{"compound": "Si", "space_group": "Fd-3m, cubic", "system": "substitutional N on the Si site at the (111) intrinsic stacking fault, charge +1, relative to its site in the bulk", "method": "r2SCAN (VASP)", "remark": "not checked against measurements", "site energy ΔE in a hexagonal (ABA) stacking environment, 0.4 Å from the central plane of the planar defect [eV]": 0.036, "site energy ΔE in a hexagonal (ABA) stacking environment, 2.8 Å from the central plane of the planar defect [eV]": 0.062, "relative energy of the site with local cubic stacking at a distance of 3.6 Å from the middle of the fault [eV]": 0.002, "relative energy of the site with local cubic stacking at a distance of 5.9 Å from the middle of the fault [eV]": 0.034, "relative energy of the site with local cubic stacking at a distance of 9.8 Å from the middle of the fault [eV]": 0.003}
{"compound": "amorphous 2:1:1 indium-gallium-zinc oxide", "system": "O atom (bonded to 3 In and 1 Ga; 3.07 Å from the defect) at an O vacancy (charge 0; the missing O was bonded to 2 Ga and 1 Zn; nearest metals Zn at 1.5 Å, Ga at 1.6 Å, Ga at 2.3 Å, Ga at 2.5 Å and Ga at 3.4 Å)", "method": "LAK on r2SCAN geometries", "remark": "such values missed their lab check; a learned potential made the glass", "oxygen-17 quadrupolar coupling C_Q [MHz]": 1.86}
{"compound": "wurtzite GaN with 33.3% Dy on the cation sublattice", "system": "stress-free, one quasi-random Ga32Dy16N48 cell", "method": "r2SCAN+rVV10", "density (ρ) [g/cc]": 7.181, "effective frequency of polar phonons polarised perpendicular to c [cm-1]": 484, "effective polar optical phonon frequency parallel to the c axis [cm-1]": 408}
{"compound": "amorphous InGaZnO4 cooled from the melt at 270 K/ps", "system": "O atom (bonded to 2 Ga and 2 Zn at 1.84 to 2.04 Å), defect-free, quenched sample 6", "method": "HSE06 on r2SCAN geometries", "remark": "such values missed their lab check; a learned potential made the glass", "oxygen-17 quadrupolar coupling C_Q [MHz]": -3.31}
{"compound": "hydroxylated α-Al2O3(0001) surface with 15.3 bridging OH groups per nm²", "system": "band of the O-H stretch of OH bonded to two Al (the higher in wavenumber of 2 such; 3 modes per cell) at the reacting site before the step O-H* + MoF6 → O-MoF5* + HF, 1.4 nm² cell", "method": "r2SCAN+rVV10", "⟨d⟩ of the stretching bonds [Å]": 0.957, "Cartesian interatomic force constant along the bond [eV/Å²]": 51.1}
{"compound": "SiC", "space_group": "P63mc, hexagonal", "system": "substitutional B on the Si site at the (3,1) single Shockley stacking fault on the (0001) plane, 4H polytype, Zhdanov numbers counted towards the Si face, charge -1", "method": "r2SCAN (VASP)", "Bader charge on B at the site closest to the fault plane [e]": 1.8, "distance from B on the site closest to the fault plane to its nearest C neighbor [Å]": 1.764, "distance of the B atom from its nominal position when occupying the site nearest the fault plane [Å]": 0.00, "Bader charge on B in the bulk-like region far from the fault [e]": 1.8, "shortest B–C bond length far from the fault [Å]": 1.765, "B off-site displacement (far from the fault plane) [Å]": 0.00}
{"compound": "gas-phase dissociative ionization e⁻ + SiHMe3 → SiHMe2⁺ + CH3 + 2 e⁻", "method": "B2GP-PLYP-D3(BJ)//ωB97X-D3(BJ)", "remark": "not checked against measurements", "0 K thermochemical threshold energy [eV]": 10.45}
{"compound": "the reaction AlH3F* → AlH2F* + H* on Al-terminated RuAl(100)", "method": "RPBE//rev-vdW-DF2", "transition-state energy relative to the adsorbed reactant [eV]": 0.93}